Calculated properties

r²SCAN gives Y<sub>2</sub>AuGa<sub>8</sub> (P4/mmm, tetragonal) a gold electric field gradient (V<sub>zz</sub>) of 3.62 ×10²¹ V/m², a gold electric field gradient (EFG) asymmetry parameter of 0.00, an absolute value of the nuclear quadrupole coupling constant of gold of 47.9 MHz and a highest Au NQR frequency of 23.9 MHz.
r²SCAN predicts that 197Au Mössbauer spectroscopy of Mg<sub>2</sub>Au<sub>2</sub>Ga<sub>3</sub> (C2/m, monoclinic) has a quadrupolar splitting for Au of -0.74 mm/s, a gold electric field gradient (V<sub>zz</sub>) of -6.73 ×10²¹ V/m² and a gold electric field gradient (EFG) asymmetry parameter of 0.47.
a dielectric-dependent hybrid + spin-orbit coupling predicts that potassium niobate/barium titanate, strained to SrTiO<sub>3</sub> (001) (remark: this method failed a lab check: barrier for electrons) has a conduction band discontinuity ΔE<sub>c</sub> (positive if higher in BaTiO<sub>3</sub>) of 0.449 eV.
r2SCAN + spin-orbit coupling gives TiMnPd<sub>4</sub> (C2/m, monoclinic) an orbital magnetic moment of manganese with spins along the b axis of 0.013 μ_B, a m<sub>L</sub>(Ti) with the spin axis along [1 0 −0.43] of 0.003 μ_B and a m<sub>L</sub>(Mn) with the spin axis along [1 0 −0.43] of 0.016 μ_B.
r2SCAN with HSE06 band edges predicts that a native O interstitial (O<sub>i</sub>) in olivine-type Ca<sub>2</sub>GeO<sub>4</sub> (in the growth that favours it most) has a formation energy at the VBM for charge state +2 of 0.83 eV.
r²SCAN predicts that NiPt3 (Pmm2) has an average QTAIM atomic volume of Ni of 10.5 Å³ and an average QTAIM atomic volume of Pt of 15.9 Å³.
r2SCAN with HSE06 band edges predicts that Ti incorporated on the Ta sublattice (Ti<sub>Ta</sub>) in double perovskite Sr<sub>2</sub>YTaO<sub>6</sub> (in the growth that favours it most) (remark: further charges may be stable) has a defect formation energy at mid-gap of 0.09 eV.
r²SCAN gives Na<sub>2</sub>S<sub>2</sub>O<sub>8</sub> (P-1, triclinic) (at 300 K) a κ<sub>L</sub> along a of 1.4 W m⁻¹ K⁻¹ and a κ<sub>lat</sub> (b axis) of 1.5 W m⁻¹ K⁻¹.
r²SCAN gives Ca<sub>2</sub>CuAu<sub>3</sub>Al<sub>4</sub> (P-4m2, tetragonal) a shear modulus of 21.3 GPa and an elastic anisotropy index Aᵁ of 1.0.
r²SCAN gives a-Mo-B-Zn-Al (26 at.% B, 18 at.% Zn and 12 at.% Al, balance Mo) (remark: a learned potential made the glass; the density missed its lab check) a mean coordination by solid-angle shells of 11.550 and a mean bond length by solid-angle shells of 2.621 Å.
r²SCAN gives TiPd<sub>4</sub>Au (Cmme, orthorhombic) a gold electric field gradient (V<sub>zz</sub>) of -17.2 ×10²¹ V/m² and a gold electric field gradient (EFG) asymmetry parameter of 0.55.
r2SCAN + spin-orbit coupling gives FeNiSi (Pnma) a magnetic anisotropy constant K of 0.29 MJ/m³ and a magnetic anisotropy energy (MAE) of 0.061 meV per magnetic atom.
r2SCAN+rVV10 predicts that RbAuTe (P6<sub>3</sub>/mmc, hexagonal) has an absolute value of the nuclear quadrupole coupling constant of gold of 531 MHz and a highest Au NQR frequency of 265 MHz.
r2SCAN + spin-orbit coupling gives TiNi<sub>9</sub>Al<sub>2</sub> (P4/mmm, tetragonal) a magnetic anisotropy constant K of -0.039 MJ/m³ and a magnetic anisotropy energy (MAE) of -0.0041 meV per magnetic atom.
HSE06 + spin-orbit coupling predicts that hole transport in FeTa<sub>2</sub>S<sub>6</sub> (Cm, monoclinic) has a peak relaxation-time-normalized power factor at 300 K of 8.6 ×10¹⁰ W/(m K² s), a peak relaxation-time-normalized power factor at 600 K of 17 ×10¹⁰ W/(m K² s) and a peak relaxation-time-normalized power factor at 900 K of 29 ×10¹⁰ W/(m K² s).
r²SCAN predicts that 193Ir Mössbauer spectroscopy of BaIrCuAl<sub>5</sub> (Imm2, orthorhombic) has a quadrupolar splitting for Ir of -0.64 mm/s, an iridium electric field gradient (V<sub>zz</sub>) of -4.02 ×10²¹ V/m² and an iridium electric field gradient (EFG) asymmetry parameter of 0.47.